We ran hybrid DFT (HSE06) on Zn₂Ga₂AlAs₃S₂ [R3m] and found that its calculated direct gap Eg^dir is 1.60 eV and its density ρ is 4.45 g/cm3.
We ran hybrid DFT (HSE06) on BeB₂C₂ [Pm] and found that its calculated direct gap Eg^dir is 3.18 eV.
We ran hybrid DFT (HSE06) on CdAlSbTe [R3m] and found that its calculated direct gap Eg^dir is 1.78 eV.
We ran DFT (r2SCAN) on CuPt₂ScO₆ [P2] and found that its calculated direct gap Eg^dir is 0.48 eV.
We ran r2SCANh on SrCaRuH₆ [F-43m] and found that its calculated direct gap Eg^dir is 3.54 eV, its density ρ is 3.86 g/cm3 and its energy relative to competing phases is 12 meV atom⁻¹.
When Mg₂NbN₃ [P2₁/c] is calculated with hybrid DFT (HSE06), the calculated direct gap Eg^dir is 2.22 eV.
When FeO [I41/acd] is calculated with r2SCAN+U, the calculated direct gap Eg^dir is 1.62 eV.
When ordered Li₃Se₀.₅S₁.₅ [R-3] is calculated with hybrid DFT (HSE06), the calculated direct gap Eg^dir is 3.44 eV.
When MgAl2O4 [Imma] (no spin) is calculated with hybrid DFT (HSE06), the calculated direct gap Eg^dir is 6.67 eV and the density ρ is 3.65 g/cm3. Experimentally, MgAl2O4 (spinel, Fd-3m) has a density of 3.6 g/cm³ (296 K).
When TeF4 [P41] is calculated with hybrid DFT (HSE06), the calculated direct gap Eg^dir is 5.96 eV.
We ran r2SCAN+U on BiW₂O₇ [P-1] and found that its calculated direct gap Eg^dir is 1.15 eV.
We ran r2SCAN+U on Ca₂MgFeSi₄O₁₂ [C2] and found that its calculated direct gap Eg^dir is 3.37 eV.
We ran hybrid DFT (HSE06) on BaHg₃Fe₂Os₂O₁₂ [Pn-3] and found that its calculated direct gap Eg^dir is 1.86 eV.
When Zn3Sb2P4 [P-1] is calculated with r2SCAN+rVV10, the calculated direct gap Eg^dir is 0.93 eV.
When Be₃WMo₂N₆ [P6₃cm] is calculated with hybrid DFT (HSE06), the calculated direct gap Eg^dir is 1.58 eV.
When CoScVS4 [C2] is calculated with r2SCAN+rVV10, the calculated direct gap Eg^dir is 0.23 eV.
We ran DFT (r2SCAN) on Sr₂SnWO₆ [P2₁/c] and found that its calculated direct gap Eg^dir is 2.93 eV.
When AlVO4-type AlPO₄ [P-1] is calculated with hybrid DFT (HSE06), the calculated direct gap Eg^dir is 7.86 eV.
We ran hybrid DFT (HSE06) on Nb₂V₄O₉ [P-3c1] and found that its calculated direct gap Eg^dir is 1.39 eV.
When Cu₃PdSbSe₅ [P2₁/m] is calculated with HSE06+D3, the calculated direct gap Eg^dir is 1.16 eV and the density ρ is 6.57 g/cm3.
We ran hybrid DFT (HSE06) on Ca₂C₃ [C2/m] and found that its calculated direct gap Eg^dir is 1.99 eV.
When NaLiLu2(NO3)8 [P1] is calculated with hybrid DFT (HSE06), the calculated direct gap Eg^dir is 5.41 eV and the density ρ is 2.29 g/cm3.
We ran hybrid DFT (HSE06) on Cs₃CoFe₃O₈ [Cc] and found that its calculated direct gap Eg^dir is 2.82 eV, its density ρ is 4.32 g/cm3 and its energy relative to competing phases is 10 meV atom⁻¹.
We ran DFT (r2SCAN) on MnTh2N4 [I4/mmm] and found that its calculated direct gap Eg^dir is 0.40 eV and its calculated E_gap with SO coupling is 0.15 eV.